Simulation summary

Within hybrid DFT (HSE06), Sb_i diffusion in c-boron nitride (path: the lowest for long-range travel, charge -1) (remark: a rival form or path lies close; not checked against measurements) is found to have a volume of migration, defined as +∂Em/∂p of 5.5 Å3, a rate of change of the diffusion barrier with equibiaxial tensile strain in the (001) plane, lowest value over orientations of -446 meV/%, a strain derivative of the migration barrier for biaxial strain in the (001) plane (tensile positive), maximum over orientations of 1 meV/%, a (∂Em/∂ε)_min over orientations, uniaxial stress along [110], tension positive of -255 meV/% and a maximum strain derivative of the migration barrier over orientations, uniaxial stress along [110] (tensile strain positive) of 102 meV/%. C migration by the vacancy mechanism in θ-TaN (space group P-6m2) (path: the lowest for long-range travel within one plane, on N's site, paired with a vacancy of N) was studied in RPBE (remark: a rival form or path lies close; a doubtful electronic state; not checked against measurements), where its volume of migration, defined as +∂Em/∂p equals 2.5 Å3, its ∂Em/∂ε_biax in the (001) plane, tensile strain positive equals -203 meV/%, its (∂Em/∂ε)_min over orientations, uniaxial stress along [100], tension positive equals -129 meV/% and its maximum strain derivative of the migration barrier over orientations, uniaxial stress along [100] (tensile strain positive) equals -7 meV/%. Within DFT (r2SCAN), Ru_i diffusion in wurtzite beryllia (path: the lowest for long-range travel within one plane, charge +1) (remark: a rival form or path lies close; not checked against measurements) is found to have a volume of migration, defined as +∂Em/∂p of -0.8 Å3. Ca_i diffusion in rhombohedral LAO (space group R-3c, no. 167) (path: the lowest for long-range travel along one line, charge +2) was studied in DFT (PBEsol) (remark: rough, as the host's stress is far from linear; a rival form or path lies close; an unconfirmed saddle; not checked against measurements), where its volume of migration, defined as +∂Em/∂p equals 3.6 Å3, its ∂Em/∂ε_biax in the (001) plane, tensile strain positive equals -237 meV/%, its (∂Em/∂ε)_min over orientations, uniaxial stress along [100], tension positive equals -213 meV/% and its maximum strain derivative of the migration barrier over orientations, uniaxial stress along [100] (tensile strain positive) equals 125 meV/%. Within DFT (r2SCAN), Nb-vacancy-assisted migration of Nb-site vanadium in bcc niobium metal (path: the lowest for long-range travel) (remark: an unconfirmed saddle; the same calculation in PBEsol missed its lab check) is found to have a volume of migration, defined as +∂Em/∂p of 1.7 Å3, a rate of change of the diffusion barrier with equibiaxial tensile strain in the (110) plane, lowest value over orientations of -83 meV/%, a strain derivative of the migration barrier for biaxial strain in the (110) plane (tensile positive), maximum over orientations of 66 meV/% and a strain sensitivity of the diffusion (migration) barrier, ∂Em/∂ε, uniaxial stress along [100], tension positive of -6 meV/%. Within hybrid DFT (HSE06), Al_i diffusion in hafnon (hafnium orthosilicate) (path: the lowest for long-range travel, charge +1) (remark: a rival form or path lies close; not checked against measurements) is found to have a volume of migration, defined as +∂Em/∂p of -1.7 Å3, a ∂Em/∂ε_biax in the (001) plane, tensile strain positive of -2 meV/%, a (∂Em/∂ε)_min over orientations, uniaxial stress along [100], tension positive of -6 meV/% and a maximum strain derivative of the migration barrier over orientations, uniaxial stress along [100] (tensile strain positive) of 4 meV/%. Within DFT (PBEsol), Sb_i diffusion in cubic indium(III) phosphide (space group F-43m, no. 216) (path: the lowest for long-range travel, charge +3) (remark: a rival form or path lies close; the same calculation in r2SCAN missed its lab check) is found to have a volume of migration, defined as +∂Em/∂p of -3.6 Å3, a rate of change of the diffusion barrier with equibiaxial tensile strain in the (001) plane, lowest value over orientations of -1 meV/%, a strain derivative of the migration barrier for biaxial strain in the (001) plane (tensile positive), maximum over orientations of 42 meV/%, a (∂Em/∂ε)_min over orientations, uniaxial stress along [110], tension positive of -37 meV/% and a maximum strain derivative of the migration barrier over orientations, uniaxial stress along [110] (tensile strain positive) of 44 meV/%.